Calculated properties

Calculations on a Ga atom (neighbours O at 1.84, 1.85 and 1.89 Å; H at 1.58 Å; nearest metal Zn at 3.01 Å; 1.58 Å from the defect) at an O vacancy holding one H (charge -1; as H on metal; the missing O was bonded to 2 In and 1 Ga; nearest metals Ga at 2.0 Å, In at 2.6 Å, In at 2.9 Å, Ga at 2.9 Å and Zn at 3.3 Å) in low-density amorphous InGaZnO4 (5.53 g/cm³) with HSE06 on r2SCAN geometries (remark: such values missed their lab check; a learned potential made the glass; metals trap two of the electrons, and in HSE06 such forms are almost never as stable as charge +1; the sign means little, as η is near 1) yield a quadrupole coupling C_Q of ⁷¹Ga of -17.5 MHz and a field-gradient asymmetry η of 1. With r²SCAN, we obtain for a Ga atom (bonded to 4 O at 1.78 to 1.90 Å) in a-InGaZnO (In:Ga:Zn = 2:1:2) (defect-free, quenched sample 2) (remark: such values missed their lab check; a learned potential made the glass) a quadrupole coupling C_Q of ⁷¹Ga of -23.4 MHz and a field-gradient asymmetry η of 0.61.